First-principles data

Ba4BiAsO in I4mm
functional: r²SCAN + spin-orbit coupling
VB spin splitting: 0.00 meV
conduction-band spin splitting: 0.00 meV
conduction-band spin-splitting coefficient α: 0.05 eV Å